r²SCAN+rVV10 and r²SCAN predicts that C4H6FN3Zn (I-42d) has an elastic constant (C11) of 83.2 GPa, an elastic constant (C12) of 15.5 GPa, an elastic constant (C13) of 28.1 GPa, an elastic constant (C33) of 50.2 GPa, an elastic constant (C44) of 11.4 GPa and an elastic constant (C66) of 2.4 GPa.
r²SCAN+rVV10 and r²SCAN gives Sn4Se3S (Pm) an elastic constant (C11) of 35.4 GPa, an elastic constant (C12) of 32.0 GPa, an elastic constant (C13) of 17.7 GPa, an elastic constant (C22) of 78.6 GPa, an elastic constant (C23) of 13.8 GPa and an elastic constant (C33) of 56.0 GPa.
r²SCAN gives ferroelectric sodium nitrite an elastic constant (C44) of 15.0 GPa, an elastic constant (C55) of 5.1 GPa and an elastic constant (C66) of 9.9 GPa.
r²SCAN+rVV10 and r²SCAN gives CdIn4P4S (R3m) an elastic constant (C11) of 117 GPa, an elastic constant (C12) of 48.4 GPa, an elastic constant (C13) of 41.3 GPa, an elastic constant (C33) of 124 GPa, an elastic constant (C44) of 25.2 GPa and an elastic constant (C14) of -10.3 GPa.